crystal & space group & case & method & remark & result \\
\hline
Σ11 (554)/(-1-18)[1-10] asymmetric tilt grain boundary in bcc Ta & - & - & RPBE & not checked against measurements; may depend on the cell's size & W_sep 3.67 J/m2 \\
dissociation of adsorbed Al(CH3)3I into adsorbed Al(CH3)3 and I on the Al/Sc-terminated Al3Sc(111) surface & - & - & harmonic transition-state theory on RPBE//rev-vdW-DF2 & - & lg(k_rev/s⁻¹) at 300 °C, site-normalised, unit coverages 9.0 \\
β-Si3N4 & - & Mn-on-Si substitution, charge 0, spin 3/2, about Cs symmetry, nucleus: Si with 4 N at 1.73 to 1.75 Å, 3.1 Å from the atom with the most spin, mean of 2 alike & hybrid DFT (HSE06) & the isotropic part lacks core polarization & ²⁹Si HFC A_xx (principal value of smallest magnitude) -6.82 MHz; intermediate-magnitude principal value of the ²⁹Si hyperfine tensor -7.00 MHz; ²⁹Si principal hyperfine coupling constant of largest magnitude -9.68 MHz \\
wz-ZnO with a cation-site Cd concentration of 50% & - & stress-free, one quasi-random Zn24Cd24O48 cell, uniform polarization reversal through the layered hexagonal structure & DFT-LDA & not checked against measurements & ferroelectric switching barrier 71.5 meV per formula unit; ΔE(reversed − initial), same dopant site occupancy 0.4 meV per formula unit \\
HF-promoted Si–N hydrolysis of the silicon nitride model cluster Si(NH2)3-NH2 in water & - & 3 further explicit waters, etchant at 1 mol/L, associative path & ωB97M-V/SMD//B3LYP-D4 & this method missed its lab check & ΔE_el(separated reactants → reactant complex) -72.5 kJ mol⁻¹; electronic energy of the Si–O bond-forming first transition state with respect to the separated reactants -52.8 kJ mol⁻¹; electronic energy of formation of the first intermediate (adduct) from the isolated reactants -76.5 kJ mol⁻¹; electronic energy change on forming the second intermediate (an adduct) from the isolated reactants -79.0 kJ mol⁻¹; electronic energy of the second transition state (2 hydrogen transfers) with respect to the isolated reactants -55.6 kJ mol⁻¹; electronic energy of the adduct (third intermediate) referenced to the infinitely separated reactants -80.6 kJ mol⁻¹ \\
ferroelectric LiTaO3 & R3c & Cl-on-O substitution, with the pure elements as reservoirs & r²SCAN with HSE06 band edges & not converged with the cell's size; not checked against measurements & energy of defect formation with the Fermi level at the gap centre 2.28 eV; q minimizing the formation energy E_f(q) at E_F = E_g/2 above the VBM 1 e \\
T-phase (P42/nmc) ZrO2 (001) film with 6 layers of metal ions and vacuum on both sides & - & indexed on a 3.6 × 3.6 × 5.2 Å cell, with 1 HCl taken up on each face per 26 Å² cell & r²SCAN+rVV10 & not checked against measurements; the film left that phase as it relaxed, and what it became depends on the search & interlayer relaxation between cation layers 1 and 2 relative to the bulk (numbered from the surface, averaged over both faces) 3.3 %; interlayer relaxation between cation layers 2 and 3 relative to the bulk (numbered from the surface, averaged over both faces) 3.1 %; interlayer relaxation between cation layers 3 and 4 relative to the bulk (numbered from the surface, averaged over both faces) 3.2 % \\
α-Ga2O3 & R-3c & Cr-on-Ga substitution & DD-RSH-CAM & this method missed its lab check on levels & E_ZPL (electron capture, initial charge +1) 4.31 eV; relaxation energy for electron capture in charge state +1 1.21 eV; average vibrational quantum for electron capture by a centre of charge +1 83 meV; lower limit of the Huang-Rhys parameter for electron capture at q = +1 14.6; classical electron capture barrier ΔE_b (initial charge +1) 1.99 eV; vertical emission energy for radiative electron capture by the +1 state 3.10 eV \\
Co(CO)3(NO) adsorbed on bare Ru(0001) & - & coverage 0.99 per nm², intact & r²SCAN+rVV10 & this method missed its lab check; partly dissociated, with a bond stretched by over 18% & binding energy to the surface (negative if bound) -4.17 eV \\
gas-phase dissociative ionization e⁻ + SeH(vinyl) → Se(vinyl)⁺ (rearranged) + H + 2 e⁻ & - & - & PBE0-D3(BJ)//ωB97X-D3(BJ) & not checked against measurements; a ground state's spin is unsure & thermodynamic threshold energy at 0 K 11.49 eV \\
amorphous indium gallium zinc oxide with an atomic ratio of In:Ga:Zn = 1:1:2 & - & O atom (bonded to 1 In, 1 Ga and 1 Zn; 3.56 Å from the defect) at interstitial H (charge -1; as a hydroxyl; nearest metals In at 2.5 Å, In at 2.6 Å, Zn at 2.6 Å, Zn at 2.8 Å and In at 2.9 Å) & LAK on r²SCAN geometries & such values missed their lab check; a learned potential made the glass; metals trap two of the electrons, and in HSE06 such forms are almost never as stable as charge +1 & ¹⁷O quadrupolar coupling constant C_Q 4.42 MHz \\
free-standing rutile (P42/mnm) TiO2(101) slab with 2 cation layers & - & bare & LDA on r²SCAN+rVV10 geometries & not checked against measurements & specific surface energy (mean of both faces) 1.2 J/m2; absolute value of the vacuum-level discontinuity across the film 0.00 eV \\